DFT results

r²SCAN+rVV10 predicts that the reaction O-H* + Si(OMe)4 + H2O → O-Si(OMe)3* + MeOH + H2O (first ligand exchange) on (101) surface of α-cristobalite SiO2 with 4.9 Q³ silanols per nm² (1.63 nm² surface cell) (remark: the saddle covers only part of the step) has a lower bound on the imaginary frequency of the transition state of 756 cm^-1.